DFT results

crystal; symmetry; system; functional; remark; result
SnSi₇C₈; P3m1; -; PET-OMat-S (machine-learned potential); -; formation energy -0.06 eV/atom
V₃S₄; C2/m; -; PBE+rVV10L; -; "density of states within about 0.2 eV of the Fermi level 0.467 states/eV per atom; spin polarisation near the Fermi level 6.90 %; largest spin moment on one atom 1.557 μB"
WMoSe₂Te₂; P3m1; -1.5% biaxial strain in (0001), no Poisson relaxation; r²SCAN+rVV10; doubtful: the k-points may have missed a band edge, or a crossing of bands; electron effective mass 0.43 m_e
Ba₂CdGeO₅; Pmm2; -; PBEsol+D3(BJ); doubtful: it includes the strain energy of another functional's geometry; formation energy -1.95 eV/atom
BaSr₂Ti₃O₉; P4/mmm; biaxial ε∥ = +1.6%, (001) plane; PET-OMat-S (machine-learned potential); -; volume 12.8 Å³/atom
LiNa2CuSe2; P-6m2; -; r²SCAN+D3(BJ)-ATM; -; formation energy -1.02 eV/atom
Ge₂SSe; -; two-dimensional crystal; WC; -; electron affinity 3.36 eV
Au; Im-3m; -; PBE; -; "mean Fermi velocity 13.73 10⁵ m/s; elastic constant C11 130.1 GPa; elastic constant C12 139.4 GPa; elastic constant C44 53.81 GPa"
WMoSe₄; P6̄m2; -; rev-vdW-DF2; -; volume 20.6 Å³/atom
BaCaTi2O6; Fm-3m; +0.75% biaxial strain in the (111) plane; vdW-DF-cx; doubtful: the result may have an error that comes from the set-up or the analysis; electron effective mass 0.58 m_e
BaY2MnO5; Immm; -; PBEsol; -; longest distance from Y to its first shell of neighbours 2.415 Å
Cd₂Fe₂O₅; Cc; -; r2SCAN; -; largest spin moment on one atom 4.050 μB